First-principles data

With GGA-PBEsol, we obtain for tetragonal B2 Fe1 Ni1 [I-4m2, no. 119] a density of electronic states g(E) within roughly 0.4 eV on either side of the Fermi level of 0.550 states/eV per atom, a spin polarization around the Fermi energy of -40.73 % and a maximum local spin moment of 0.909 μB.
Calculations on cubic TaC with revPBE yield a density of electronic states g(E) within roughly 0.4 eV on either side of the Fermi level of 0.318 states/eV per atom.
With GGA-PBEsol, we obtain for a titanium-on-niobium substitution in WC-type NbN (1 out of 18) a density of electronic states g(E) within roughly 0.4 eV on either side of the Fermi level of 0.187 states/eV per atom.
Calculations on a neutral zirconium-on-titanium antisite defect (site 1 of 2) in monoclinic Mo4 Si8 Ti3 Zr1 [C2, no. 5] (32-atom simulation cell) with r²SCAN yield a density of electronic states g(E) within roughly 0.4 eV on either side of the Fermi level of 0.551 states/eV per atom.
Calculations on triclinic Hf1 O8 W3 [P1, no. 1] with GGA-PBEsol yield a density of electronic states g(E) within roughly 0.4 eV on either side of the Fermi level of 0.404 states/eV per atom.
With LDA, we obtain for a nitrogen-on-carbon substitution in Cr2GaC MAX phase (dopant: N, 12.5%) a density of electronic states g(E) within roughly 0.4 eV on either side of the Fermi level of 0.964 states/eV per atom.
With LDA, we obtain for RbAgF3 [I4/mcm] a density of electronic states g(E) within roughly 0.4 eV on either side of the Fermi level of 0.268 states/eV per atom.
With GGA-PBE, we obtain for O substituting for N (site 2 of 2) in Ti4CN3 [R-3m] (8.33% O) a density of electronic states g(E) within roughly 0.4 eV on either side of the Fermi level of 0.379 states/eV per atom.